First-principles data

amorphous InGaZnO4 (cooled at 270 K/ps), Zn atom (bonded to 5 O at 1.94 to 2.19 Å), defect-free, quenched sample 8; r2SCAN with semicore states (remark: such values missed their lab check; a learned potential made the glass); QCC C_Q for Zn-67 -23.4 MHz